At the VASP (PBE+U) level, the C point defect in the Al$_{13}$Ga$_{23}$N$_{36}$ host shows a defect energy level relative to the valence band maximum of 1.157 eV, a peak temperature in the DLTS spectrum of 558 K, an optical emission energy E$_{em}$ of 2.45 eV and a coefficient of radiative electron capture of 0.397 10⁻¹³ cm³/s.
According to VASP (PBE+U), the Ca point defect in the GaN host has a defect energy level relative to the valence band maximum of 0.6873 eV, a log₁₀ of the hole capture constant c$_{p}$ of -5.40 cm³/s, a peak temperature in the DLTS spectrum of 289 K and an optical emission energy E$_{em}$ of 2.15 eV.
At the VASP (PBE) level, Cd in 700 nm of Ga19In17N36, doped to 1e17 cm⁻³ shows a defect energy level relative to the valence band maximum of 0.2373 eV, a common logarithm of the Shockley–Read–Hall recombination lifetime of -4.86 s and a photovoltaic efficiency of 21.1 %.
According to VASP (PBE), the Ca point defect in the Al$_{18}$Ga$_{18}$N$_{36}$ host has a defect energy level relative to the valence band maximum of 0.5633 eV, a log₁₀ of the hole capture constant c$_{p}$ of -6.94 cm³/s, a peak temperature in the DLTS spectrum of 277 K and a coefficient of radiative electron capture of 0.453 10⁻¹³ cm³/s.